formula & system & method & remark & result \\
\hline
amorphous SiO2 surface bearing 4.1 OH per square nanometer & etch step (*O)3SiF + HCl(g) + NH3(g) → (*O)2SiClF + *OH + NH3(g) (HCl breaking the Si-O back bond, with NH3 as the proton's relay), at the Si atom initially bonded to one F (1.58 Å) and three O (1.60, 1.61, 1.63 Å), 1.63 Å bond cleaved, 1.45 nm² surface cell & rev-vdW-DF2//r2SCAN+rVV10 & r2SCAN+rVV10 missed its lab check on barriers; a higher saddle may lie on the way; a proton is already shared or passed in the adsorbed state; one patch of a glass that a learned potential made; one site of one small amorphous model; the reference surface relaxed to a lower form; the saddle covers only a later part of the step; the surface is metastable, as it has a lower form & activation barrier (from the adsorbed state) 1.43 eV \\
Ge(111) with every top Ge atom bearing a single F & etch step Cl2(g) → Cl (on its neighbour Ge) + Cl (on the site's own Ge), with the surface's Ge-Ge (the named bond) parted (the first reaction of Cl2 near the Ge-Ge back bond of (*Ge)2GeF2; once the site has reacted with 1 F2), A = 1.25 nm² per surface cell & rev-vdW-DF2//r2SCAN+rVV10 & r2SCAN+rVV10 missed its lab check on barriers; an adsorbed atom starts beneath the surface; another bond may react more easily & activation barrier (from the adsorbed state) 0.50 eV; transition-state energy (relative to the separated reactants) 0.32 eV; reverse barrier 1.80 eV; overall barrier (largest rise from any state to a later one) 0.50 eV \\
Si(001) 2x1 (rest of the surface covered with H) & reaction Sb(CH3)3(g) → Sb(CH3)2* + CH3* (dissociative adsorption) at the two atoms of one dimer (bare Si and bare Si), lateral cell size 2.36 nm² & HSE06-D3(BJ)//r2SCAN+rVV10 with a ωB97M-V cluster correction & r2SCAN+rVV10 missed its lab check on barriers & activation barrier (from the adsorbed state) 1.50 eV; transition-state energy (relative to the separated reactants) -0.10 eV; reverse barrier 3.06 eV \\